NaCu3Mn4O12 (Im-3) was studied in r²SCAN, where its volume per atom equals 9.1 Å3/atom.
The (111) surface of Be19Sn3Ge20P38 (P2) was studied in r²SCAN (remark: may be polar), where its surface energy σ equals 1.06 J/m^2.
orthorhombic BaVO$_{2}$(SeO$_{3}$)F (Pbca, orthorhombic) was studied in r²SCAN, where its E$_{f}$ equals -2.39 eV per atom.
Tl2WO4 (P-1) was studied in r²SCAN+U, where its net magnetization equals 0.00 μB/atom.